DFT results

CdGeK2O4 (I-4, #82) by r2SCAN -> wavenumber of the lowest-lying optical phonon at the Brillouin zone centre (negative if imaginary) 78.69 cm^-1, mean clamped-ion dielectric constant 3.029, directionally averaged long-wavelength refractive index 1.740, optical birefringence (extraordinary minus ordinary) -0.036
CSi (Imm2, #44), at p = 2 GPa by GFN1-xTB (tight binding) -> wavenumber of the lowest-lying optical phonon at the Brillouin zone centre (negative if imaginary) 293.3 cm^-1
Cu2InMg3 (P4/mmm, #123) by PET-MAD-S 1.6 (machine-learned potential) -> wavenumber of the lowest-lying optical phonon at the Brillouin zone centre (negative if imaginary) 67.27 cm^-1
Hg4S3Se3Zn2 (P3m1, #156), under biaxial strain of -1.5% in the (0001) plane by PET-OMAD-S (machine-learned potential) -> wavenumber of the lowest-lying optical phonon at the Brillouin zone centre (negative if imaginary) 16.82 cm^-1
CdCu2SeSnTe3 (Cm, #8) by MACE-MPA-0 (machine-learned potential) -> wavenumber of the lowest-lying optical phonon at the Brillouin zone centre (negative if imaginary) 44.16 cm^-1
NbWS4 (C2/m) by r²SCAN+rVV10 -> wavenumber of the lowest-lying optical phonon at the Brillouin zone centre (negative if imaginary) 62.91 cm^-1
Rh7Ti (Fm-3m, #225) by HSE06 -> wavenumber of the lowest-lying optical phonon at the Brillouin zone centre (negative if imaginary) 124.3 cm^-1
MoNb2Ta (Pmmm, #47), with the lattice vectors of Nb2WMo by PBEsol -> wavenumber of the lowest-lying optical phonon at the Brillouin zone centre (negative if imaginary) 158.0 cm^-1